[r²SCAN+rVV10//rev-vdW-DF2] elementary step CoCl2* + Si* → CoCl* + SiCl* on Co(0001) (remark: the same calculation in rev-vdW-DF2 missed its lab check; the saddle is only one stage's, and another may be higher; DFT didn't follow the whole path): barrier height from the separately adsorbed reactants = 0.09 eV
[rev-vdW-DF2] elementary step MoBr4* + Al* → MoBr3* + AlBr* on Mo(110) (remark: this method missed its lab check; close to its periodic image, so may depend on the cell's size; a reactant or product has no intact minimum; further bonds break past the saddle): barrier height from the separately adsorbed reactants = 0.40 eV
[r²SCAN+rVV10//rev-vdW-DF2] reaction Ir(acac)* + H* → Ir* + Hacac* on Ir(211), Hacac: acetylacetone (enol), acac: acetylacetonate (remark: the same calculation in rev-vdW-DF2 missed its lab check; a much lower path may exist; DFT didn't follow the whole path): barrier height from the separately adsorbed reactants = 1.41 eV
[rev-vdW-DF2] reaction MoF* + H* → Mo* + HF* on Mo/Si-terminated tetragonal MoSi2(110) (remark: this method missed its lab check; the saddle is only one stage's, and another may be higher; DFT didn't follow the whole path): barrier height from the separately adsorbed reactants = 1.81 eV
[rev-vdW-DF2] elementary step RuCl2(CO)3* + Zn* → RuCl(CO)3* + ZnCl* on Ru(0001) (remark: this method missed its lab check; only an estimate, as no saddle converged): barrier height from the separately adsorbed reactants = 0.44 eV
[r²SCAN+rVV10//rev-vdW-DF2] cyclo[CCCH2CH2CCHCH2CH](ads) + O(ads) → cyclo[CCCH2CH2CCCH2CH](ads) + OH(ads) on Rh(211) (remark: the same calculation in rev-vdW-DF2 missed its lab check; the slab's lower magnetic state isn't used): barrier height from the separately adsorbed reactants = 1.35 eV
[RPBE//rev-vdW-DF2] CoHCl* + H* -> CoCl* + H2* on Al/Co-terminated CoAl (110) (remark: the program warned about an electronic state; only an estimate, as no saddle converged): barrier height from the separately adsorbed reactants = 1.26 eV
[optB88-vdW//rev-vdW-DF2] Al(C2H5)2 + RuF5 → Al(C2H5)2F + RuF4 reaction with all species adsorbed on Al-terminated RuAl(100) (remark: the same calculation in rev-vdW-DF2 missed its lab check; a lower minimum lies just before the saddle): barrier height from the separately adsorbed reactants = 0.30 eV
[rev-vdW-DF2] reaction Ti(N(CH3)2)2* + H* → Ti(N(CH3)2)* + HN(CH3)2* on Al-terminated Al3Ti(110) (remark: this method missed its lab check; the saddle is only one stage's, and another may be higher; DFT didn't follow the whole path): barrier height from the separately adsorbed reactants = 1.44 eV
[rev-vdW-DF2] reaction Ti(CH3)Cl3* + Al* → Ti(CH3)Cl2* + AlCl* on Al-terminated γ-TiAl(110) (remark: this method missed its lab check): barrier height from the separately adsorbed reactants = 0.23 eV
[r²SCAN+rVV10//rev-vdW-DF2] the reaction Pt(CH3)2(cod)* + H* → Pt(CH3)(cod)* + CH4* on Si-terminated PtSi(011) (axes b < a < c), cod: 1,5-cyclooctadiene (remark: the same calculation in rev-vdW-DF2 missed its lab check): barrier height from the separately adsorbed reactants = 0.99 eV
[RPBE//rev-vdW-DF2] reaction TiBr4* + Si* → TiBr3* + SiBr* on Si-terminated C54-TiSi2(111) (remark: the surface itself rearranges; the barrier may be too low, as DFT didn't follow the whole path): barrier height from the separately adsorbed reactants = 0.23 eV
[RPBE//rev-vdW-DF2] reaction Ti(CH3CH(CH3)O)N* + H* → TiN* + CH3CH(CH3)OH* on N/Ti-terminated TiN(100) (remark: the saddle is only one stage's, and another may be higher; DFT didn't follow the whole path): barrier height from the separately adsorbed reactants = 1.60 eV
[rev-vdW-DF2] the reaction NiCp(NO)* + O* → Ni(cyclo[CCHCHCHCH])(NO)* + OH* on Ni(111) (remark: this method missed its lab check): barrier height from the separately adsorbed reactants = 1.19 eV
[rev-vdW-DF2] W(110) surface reaction step Al(CH3)3(s) + WCl5(s) → Al(CH3)3Cl(s) + WCl4(s), with (s) denoting an adsorbed surface species (remark: this method missed its lab check; only an estimate, as no saddle converged): barrier height from the separately adsorbed reactants = 0.18 eV
[optB88-vdW//rev-vdW-DF2] *RhCl(CO)2 + *AlI2 → *Rh(CO)2 + *AlClI2 on the mixed Al/Rh-terminated RhAl(110) surface (remark: the same calculation in rev-vdW-DF2 missed its lab check; a pose with a barely broken bond is lower; close to its periodic image, so may depend on the cell's size): barrier height from the separately adsorbed reactants = 0.24 eV